formula  symmetry  functional  ΔEf [eV atom⁻¹]
Cu2MnSn  Fm-3m  r²SCAN  0.01